orthorhombic Cr7YCa7SiO32 (I222, orthorhombic) / r²SCAN+U (remark: the magnetic order is undecided) / net moment 0.02 μB per atom
monoclinic MgCa2Ba2Si2N6 (C2/c, monoclinic) / hybrid DFT (HSE06) / calculated least direct gap 3.50 eV